With SevenNet-l3i5 (machine-learned potential), we obtain for rhombohedral Mg3Te7Zn4 in R3m a bulk modulus K of 39 GPa.
With SevenNet-0 (machine-learned potential), we obtain for InZnAsO in R-3m a bulk modulus K of 83 GPa.
With GFN1-xTB (tight binding), we obtain for tetragonal Al4As2PSb in P-42m a bulk modulus K of 71 GPa.
With rVV10, we obtain for monoclinic P2Te3 in C2/m a bulk modulus K of 28 GPa.